DFT results

- Si, (111) facet, H-terminated 12.6 Å slab: HSE06@PBE computed energy gap 1.60 eV [experimental value: bulk Si (diamond structure, Fd-3m): band gap = 1.1 eV (0 K)]
- trigonal Hg2MgS2Se [No. 156], (11-20) facet, 6.3 Å thick film: HSE06 computed energy gap 2.27 eV